Calculated properties

Crystal & Symmetry & Method & Remark & Energy relative to the P-4 order [meV/atom] \\
\hline
Mg5Cd3S8 & P222 & PBE & doubtful: it includes the strain energy of another functional's geometry & 1.051 \\